Computed values

orthorhombic TbPdSn [#62] was studied in DFT-r2SCAN (remark: 4f moments left out), where its magnetization M equals 0.0 μB per atom.